Computed values

MgRhAuZn in F-43m
functional: r²SCAN
atomic volume: 14.9 A^3/atom

K3SmTb2S6 in C2/m
functional: r²SCAN+rVV10
remark: 4f levels left out
calculated energy gap: 2.58 eV

FePd6Au2 in C2/m
functional: r²SCAN
average QTAIM atomic volume of Fe: 10.8 Å³
average QTAIM atomic volume of Pd: 15.3 Å³
average QTAIM atomic volume of Au: 17.4 Å³

HgZrS2 in P2/m
functional: HSE06
calculated energy gap: 0.00 eV

AgBiOSe in Pca21
functional: r²SCAN
average QTAIM atomic volume of Ag: 18.6 Å³
average QTAIM atomic volume of Bi: 19.3 Å³
average QTAIM atomic volume of O: 12.5 Å³
average QTAIM atomic volume of Se: 26.4 Å³

LaCoAl6 in P4/mmm
functional: r²SCAN
density of states at the Fermi level: 0.39 per eV per atom

Ba2AgZrSe5 in Cmc21
functional: r²SCAN+rVV10
Ag 4d PDOS at E_F (states/eV/Ag atom): 0.43
Ba 5d PDOS at E_F (states/eV/Ba atom): 0.052
Zr 4d PDOS at E_F (states/eV/Zr atom): 0.12
Se 4p PDOS at E_F (states/eV/Se atom): 0.53

NiPt3 in Pmmm
functional: r²SCAN
remark: metallic, and in good metals electrons carry most of the heat
K/μ: 3.41
compressional wave velocity: 4.32 km s⁻¹
shear wave velocity: 1.98 km s⁻¹
Debye velocity: 2.23 km s⁻¹
θ_Debye: 274 K
κ_min: 0.78 W/m-K

BaCaCrF7 in P21/c
functional: r²SCAN+U
ΔH_f: -3.78 eV per atom

Na3HoBr6 in R3
functional: r²SCAN+rVV10
remark: 4f levels left out
calculated energy gap: 5.06 eV

CoS2 in Pa-3
functional: r²SCAN
Im ε_inter at ħω = 0.5 eV: 48
Im ε_inter at ħω = 0.75 eV: 18
Im ε_inter at ħω = 1 eV: 8.5
Im ε_inter at ħω = 1.25 eV: 3.4
Im ε_inter at ħω = 1.5 eV: 1.6
Im ε_inter at ħω = 2 eV: 7.2

Y8SiTe3S3 in R-3m
functional: r²SCAN+rVV10
density of states at the Fermi level: 0.40 per eV per atom

KRu(PO4)2 in P-1
functional: r²SCAN
b-axis electron effective mass: 1.7 m_e

LaRh5Ge2 in Immm
functional: r²SCAN
average QTAIM charge of La: 1.61 e
average QTAIM charge of Rh: -0.45 e
average QTAIM charge of Ge: 0.31 e

AlSbO4 in Cmmm, 121Sb Mössbauer spectrum
functional: r²SCAN
Sb isomer shift relative to InSb: 8.43 mm/s
antimony nuclear quadrupole coupling e²Qq: 4.61 mm/s
principal component of the electric field gradient at the antimony site: -10.5 ×10²¹ V/m²
antimony electric field gradient (EFG) asymmetry parameter: 0.74

HfNb2Ga in Cmcm
functional: r²SCAN
atomic volume: 18.4 A^3/atom

C8H11ClCoN3O5P in C2/m
functional: HSE06
calculated min. direct gap: 3.69 eV

LiTlHgF6 in P-31c
functional: r²SCAN
splitting of the top two valence bands: 0.00 eV

Cu2Co3Mn3O16 in Cm
functional: r²SCAN+U
d_NN(Co–O): 1.81 Å
d_NN(Mn–O): 1.86 Å
d_NN(Cu–O): 1.87 Å

BaAl2 in P6/mmm
functional: r²SCAN
ε_1 at 633 nm: 5.0
optical dielectric constant (imaginary part, 633 nm): 4.2

Ca2YPaN4 in P2/m
functional: r²SCAN
m_e*: 0.55 m_e

CrCo2Zn2 in I4/mmm
functional: r²SCAN
average interband ε₂ between 800 and 2500 nm: 29

YNi2Cu10 in Fmmm
functional: r²SCAN
average interband ε₂ between 800 and 2500 nm: 47

Ba4Rh3Cu in Pmm2
functional: r²SCAN
T_ord (mean field): 124 K
Weiss constant θ: 123 K